DFT results

When a single platinum adatom on rhodium (111) subjected to 1.5% in-plane biaxial compression is calculated with PBEsol (remark: the same calculation in r2SCAN+rVV10 missed its lab check on metal adatoms), the Ead, free-atom reference (negative for exothermic adsorption) is -5.200 eV.